Pt6TiSi2 [P-62m] by PET-OMAD-S (machine-learned potential) => ΔH_f -0.64 eV per atom
SnSi₂O₆ [#5], (001)-plane biaxial strain: -1.5% by HSE06@PBE => computed E_gap 5.23 eV